When tetragonal Cu2SrBaS2F2 (P4mm, #99) is calculated with r²SCAN, the largest phonon frequency in the Brillouin zone is 387 cm^-1, the frequency of the highest longitudinal optical (LO) mode at the Γ point is 387 cm^-1, the arithmetic mean of the phonon frequencies is 169 cm^-1, the T_D derived from the average phonon frequency is 324 K, the width of the largest phonon bandgap is 0 cm^-1 and the E_ZPE is 31.4 meV per atom. We ran r²SCAN on NaLi2Ba3H9 (P-3m1) (at 300 K) and found that its κ_L is 3.7 W/mK, its κ_lat without phonon-isotope scattering is 3.8 W/mK, its lattice contribution to the thermal conductivity with 100 nm grains is 2.7 W/mK, its lattice thermal diffusivity (D_lat) is 2.0 mm²/s, its heat capacity at constant volume (C_v) is 1.84 MJ/(m³ K) and its mode-heat-capacity-weighted average anharmonic linewidth as a percentage of frequency is 4.9. We ran r²SCAN on WC-type MoN (P-6m2, #187) and found that its first-neighbor distance r(Mo–N) is 2.18 Å. When cubic Ir2ZnTe4 (Fd-3m, #227) (at T = 600 K) is calculated with r2SCAN+rVV10, the frequency ω at which the normalized cumulative κ_L reaches 50% is 36 cm^-1 and the frequency ω at which the normalized cumulative κ_L reaches 90% is 95 cm^-1. We ran r2SCAN+U on monoclinic Cr2PO4I (P21/c, #14) (at T = 300 K) and found that its a-axis κ_ph within one 100 nm crystallite is 2.1 W/mK, its phonon thermal conductivity in the b direction inside one 100 nm grain is 1.7 W/mK and its intragranular κ_lat along the c axis (grain size 100 nm) is 2.3 W/mK. We ran r2SCAN+U+rVV10 and HSE06 on monoclinic FeSbP2O8 (P21/m, #11) and found that its static k value is 14.7. We ran r2SCAN+U on rhombohedral AlFeLa2O6 (R-3, #148) and found that its vibrational free energy F_vib at T = 50 K is 63 meV per atom, its vibrational free energy F_vib at T = 100 K is 61 meV per atom, its vibrational free energy F_vib at T = 200 K is 51 meV per atom, its vibrational free energy F_vib at T = 298 K is 34 meV per atom, its vibrational free energy F_vib at T = 600 K is -55 meV per atom and its vibrational free energy F_vib at T = 1000 K is -230 meV per atom. When Heusler Co2FeGe (Fm-3m) (at 600 K) is calculated with r²SCAN, the 3rd-order/2nd-order force ratio in percent for thermal displacements with classical statistics is 21, the four-phonon percentage of the total scattering rate of heat-carrying phonons is 26 and the coherence contribution to lattice thermal conductivity in percent is 3.